Calculated properties

crystal, space group, theory, transverse speed of sound in a polycrystal [km/s], elastic Debye temperature [K]
Zn3As2O8, "P-1, #2", PBEsol+U, 2.528, 365.9
Ir12Ni3Ru, Immm, PET-OMat-S (machine-learned potential), 2.915, 402.2
ordered Mg0.25Cd0.75TaCu4, "P-43m, #215", PET-OMAD-S (machine-learned potential), 2.226, 313.1
Hf3Co2Cu2Au, "Ama2, #40", PET-OMat-S (machine-learned potential), 2.026, 268.7